Relaxed structures from a DFT study of the aqueous cleavage of the Si-C bond of Si(OH)3-CH3 (a cluster model of a low-k organosilicate) by HF2⁻; 2 further explicit waters

They can include metastable forms and fragments. Learned potentials proposed many of the starting structures.

The reactants' complex (1 C, 2 F, 11 H, 5 O and 1 Si atoms, charge -1, singlet), relaxed in B3LYP-D4 in a continuum of water:
20
pbc="F F F"
O -1.022 -0.184 -1.295
Si -1.193 -0.686 0.265
O -1.109 0.6 1.292
O -0.019 -1.786 0.645
C -2.834 -1.505 0.45
F 2.72 1.062 0.03
F 2.404 -0.814 1.326
O 1.457 0.401 -2.223
O 0.633 2.585 0.685
H -0.112 0.017 -1.638
H -0.49 1.344 1.069
H 2.569 0.059 0.733
H -3.643 -0.844 0.1
H -3.029 -1.758 1.504
H -2.875 -2.437 -0.138
H 0.869 -1.452 0.905
H 1.89 -0.384 -2.59
H 1.989 0.639 -1.425
H 0.353 3.058 -0.113
H 1.443 2.086 0.416

The products' complex (1 C, 2 F, 11 H, 5 O and 1 Si atoms, charge -1, singlet), relaxed in B3LYP-D4 in a continuum of water:
20
pbc="F F F"
O 2.006 0.38 0.557
Si 1.833 -1.18 0.161
O 1.699 -2.118 1.492
O 0.672 -1.477 -0.913
C -1.341 -0.061 1.798
F -0.394 0.323 -2.271
F 3.239 -1.704 -0.443
O 0.843 2.187 -0.999
O -2.912 0.473 -1.553
H 1.609 1.095 -0.023
H 0.915 -2.008 2.051
H 0.242 -0.743 -1.479
H -2.276 0.249 2.288
H -0.52 -0.044 2.529
H -1.456 -1.08 1.4
H -1.109 0.628 0.974
H 0.337 1.542 -1.574
H 1.462 2.636 -1.594
H -1.956 0.415 -1.818
H -2.893 0.49 -0.585

An intermediate (1 C, 2 F, 11 H, 5 O and 1 Si atoms, charge -1, singlet), relaxed in B3LYP-D4 in a continuum of water:
20
pbc="F F F"
O 0.367 -1.409 0.935
Si 1.046 -0.097 0.102
O 0.357 1.443 0.24
O -0.161 -0.38 -1.244
C 2.509 -0.411 -1.025
F -2.24 0.559 -1.834
F 2.058 0.259 1.498
O -2.389 1.61 0.686
O -2.32 -1.045 1.693
H 0.818 -1.583 1.775
H 0.798 1.974 0.919
H -0.132 -1.276 -1.609
H 3.452 -0.546 -0.477
H 2.339 -1.3 -1.655
H 2.631 0.445 -1.711
H -1.275 0.134 -1.541
H -2.609 1.334 -0.227
H -1.406 1.637 0.645
H -2.446 -0.113 1.41
H -1.396 -1.236 1.421
